Computed values

r2SCAN run on Sc2ZrPt in Cmcm finished: plasma frequency = 2.78 eV, rms Fermi velocity = 2.36 ×10⁵ m/s, resistivity times mean free path = 16.4 ×10⁻¹⁶ Ω m², lowest plasma frequency = 1.94 eV, highest plasma frequency = 3.72 eV, resistivity times mean free path along best axis = 9.92 ×10⁻¹⁶ Ω m²
r2SCAN run on rock-salt indium monoselenide finished: plasma frequency = 6.53 eV, rms Fermi velocity = 9.04 ×10⁵ m/s, resistivity times mean free path = 10.9 ×10⁻¹⁶ Ω m²
r2SCAN+rVV10 run on BaLa5Bi6 in C2/m finished: plasma frequency = 2.37 eV, rms Fermi velocity = 4.21 ×10⁵ m/s, resistivity times mean free path = 41.4 ×10⁻¹⁶ Ω m², lowest plasma frequency = 2.35 eV, highest plasma frequency = 2.39 eV, resistivity times mean free path along best axis = 40.6 ×10⁻¹⁶ Ω m²
r2SCAN run on La2ScRh4Ga3 in P-4m2 finished: plasma frequency = 3.07 eV, rms Fermi velocity = 3.33 ×10⁵ m/s, resistivity times mean free path = 18.3 ×10⁻¹⁶ Ω m², lowest plasma frequency = 2.92 eV, highest plasma frequency = 3.36 eV, resistivity times mean free path along best axis = 16.4 ×10⁻¹⁶ Ω m²